Computed values

According to r2SCAN, an In atom (bonded to 5 O; 3.98 Å from the defect) at an O vacancy holding two H (charge +2; as one H on metal and a hydroxyl; the missing O was bonded to 1 In, 1 Ga and 1 Zn; nearest metals Ga at 1.8 Å, In at 2.1 Å, Zn at 2.6 Å, Ga at 3.1 Å and Zn at 3.8 Å) in InGaZnO4 (amorphous, low density, 4.75 g/cm³) (remark: such values missed their lab check, which had only other elements; a learned potential made the glass) has a C_Q (e²qQ/h) of ¹¹⁵In of 425 MHz and an asymmetry parameter of the nuclear quadrupole interaction of 0.26.